| Compound | Space group | Method | Largest single-site spin moment (m_max) [μ_B] |
|---|---|---|---|
| TbNaSe2 | #166 | DFT (PBEsol) | 5.758 |